Simulation summary

Fe3Co in P4/mmm, tetragonal by r2SCAN → ratio of the second-greatest to the greatest of the three principal plasma energies 0.95, share of sunlight that a flat surface absorbs 38 %, transmittance of daylight through a film 10 nm thick 24 %, plasmonic quality −ε1/ε2 at 633 nm 0.04, reflectance at 633 nm 53 %, contrast of the reflectance between polarisations at 633 nm 2 points
omega-WB2 by r2SCAN → ratio of the second-greatest to the greatest of the three principal plasma energies 0.77, share of sunlight that a flat surface absorbs 39 %, transmittance of daylight through a film 10 nm thick 33 %, plasmonic quality −ε1/ε2 at 633 nm 0.38, reflectance at 633 nm 54 %, contrast of the reflectance between polarisations at 633 nm 29 points